First-principles data

We ran PBEsol on SiC: 4H-SiC with 2 Cl and 1 H added, in charge state +2, structure 2773d4 and found that its E − E_start is 1.61 eV.

When orthorhombic IrRhV₂ (011) (space group Amm2) is calculated with learned potential, on a structure that it relaxed and DFT didn't, the H adsorption energy from a machine-learned potential (structure relaxed with the same potential) is -0.71 eV, the N adsorption energy from a machine-learned potential (structure relaxed with the same potential) is -1.70 eV and the E_ads(H) − E_ads(N) (MLIP relaxation and energies) is 0.99 eV.